## In₃La₃Rh₂ (No. 189)
HSE06 results
remark: doubtful: it includes the strain energy of another functional's geometry
formation energy per atom: -0.77 eV per atom

## TaSi4GeC4 (Cm)
r²SCAN results
Ta-site bond length averaged over the 4 nearest neighbours: 2.150 Å

## GaSiZr₄ (No. 97)
MACE-MPA-0 (machine-learned potential) results
B0: 108 GPa

## Rh₃Ru (No. 123)
HSE06 results
remark: doubtful: it includes the strain energy of another functional's geometry
formation energy per atom: 0.02 eV per atom

## CdMg₆S₇ (No. 160)
r2SCAN+rVV10 results
harmonic mean of the directional hole effective masses: 0.668 mₑ

## Nb3Mo3PtAl (R3)
r2SCAN+SOC results
atomic volume: 16.3 Å³/atom

## HfIrSn (No. 216)
HSE06 results
C44: 36.85 GPa
VRH Poisson's ratio: 0.373
polycrystalline longitudinal sound velocity: 4.127 km s⁻¹
polycrystalline shear wave velocity: 1.857 km s⁻¹
Debye temperature from elastic constants: 225.7 K

## Al₅Mn (No. 189), +1% equibiaxial strain in (0001)
PET-OMat-S (machine-learned potential) results
atomic volume: 14.6 Å³/atom

## Al₂CTi₆ (No. 123), at the lattice parameters of Ti₆Ga₂C
HISS results
theoretical E_gap: 0.00 eV

## AlGa₃Ge₄Pt₄ (No. 215)
r2SCAN+SOC results
N(E) within ~0.4 eV of EF: 0.276 states/eV per atom

## B₂C₂Mg (No. 58), at 15 GPa
PBEsol results
lowest Γ-point phonon frequency excluding acoustic modes (imaginary reported as negative): 173.2 1/cm
isotropic average of the lattice thermal conductivity tensor at 300 K: 63.95 W m⁻¹ K⁻¹
orientation-averaged phonon thermal conductivity at 300 K for isotopically pure material: 72.41 W m⁻¹ K⁻¹

## AlInMgTe₄ (No. 82)
r²SCAN results
harmonic mean of the directional hole effective masses: 0.433 mₑ

## TaTi₂ (No. 63)
OFR2 results
N(E) within ~0.2 eV of EF: 1.258 states/eV per atom

## GaLuNY₂ (No. 123)
r2SCAN+SOC results
atomic volume: 20.6 Å³/atom

## F₆GaK₂Li (No. 225)
PBEsol results
theoretical E_gap: 6.43 eV

## MgCdPb2P4 (I-4)
HSE06 results
theoretical minimum direct energy gap: 0.660 eV

## MgNi₂Ti (No. 225), at the lattice parameters of MgZrNi₂
LDA results
theoretical E_gap: 0.00 eV

## CNH6F (R3m), +1% biaxial strain in the (0001) plane
HSE06+D3 results
a: 4.412 Å
crystal density: 1.145 g/cm³
mean nearest-neighbor separation: 1.127 Å
shortest bond length from F to its first coordination sphere: 1.606 Å
longest center-to-vertex distance in the F coordination polyhedron: 1.606 Å
strain perpendicular to the (0001) plane: -1.194 %

## As₂Rh₂Sr (No. 154)
HSE12s results
remark: doubtful
theoretical minimum direct energy gap: 0.566 eV

## NbW4Mo (C2/m), +3% uniaxial strain along [010], other dimensions held
HSE06 results
N(E) within ~0.2 eV of EF: 0.287 states/eV per atom
energy difference ΔE with respect to the unstrained lattice: 20.17 meV/atom
σ (uniaxial, tension positive): 12.78 GPa

## Ca4Cl3FAt4 (I-42m)
r2SCAN+D3(BJ) results
lowest Γ-point phonon frequency excluding acoustic modes (imaginary reported as negative): -57.15 1/cm

## silver aluminum selenide (No. 115), -0.75% equibiaxial strain in (001)
r²SCAN results
lowest Γ-point phonon frequency excluding acoustic modes (imaginary reported as negative): 47.07 1/cm
isotropic average of the lattice thermal conductivity tensor at 300 K: 1.596 W m⁻¹ K⁻¹
κph(300 K) perpendicular to the c axis: 1.921 W m⁻¹ K⁻¹
c-axis lattice thermal conductivity at 300 K: 0.944 W m⁻¹ K⁻¹
orientation-averaged phonon thermal conductivity at 300 K for isotopically pure material: 1.603 W m⁻¹ K⁻¹

## aluminum vanadate (No. 13), at 3 GPa
LDA results
theoretical minimum direct energy gap: 1.553 eV

## PPt₃Sr (No. 107), at the lattice parameters of CaPt₃P
PBEsol results
c-axis resistivity–mean free path product: 7.984 10⁻¹⁶ Ω m²

## CaAgAl6 (P4/mmm)
r²SCAN results
N(E) within ~0.2 eV of EF: 0.175 states/eV per atom

## Al₂SSe₃Tl₂ (No. 156), -3% equibiaxial strain in (0001)
r2SCAN+SOC results
energy difference ΔE with respect to the unstrained lattice: 17.14 meV/atom
average in-plane stress (tensile positive): -4.177 GPa

## CdHf₅ (No. 123), uniaxial strain ε = +1% along [100]
HSE06 results
N(E) within ~0.2 eV of EF: 0.827 states/eV per atom
energy difference ΔE with respect to the unstrained lattice: 1.135 meV/atom
σ (uniaxial, tension positive): 1.432 GPa

## LaPtIn3 (I4mm)
PBEsol results
formation energy per atom: -0.61 eV per atom

## GaNiSn (No. 216)
PBEsol results
remark: without LO-TO splitting
top zone-centre optical mode: 202 1/cm

## AlC₂Hf₄Sn (No. 187)
PBEsol results
remark: without LO-TO splitting
top zone-centre optical mode: 607 1/cm

## monoclinic WO3 (P21/c)
HSE06 results
theoretical minimum direct energy gap: 2.674 eV
experiment: smallest direct gap 3.5 eV (direct optical gap, photoelectrochemical)

## SnYZr (No. 129)
OFR2 results
theoretical E_gap: 0.00 eV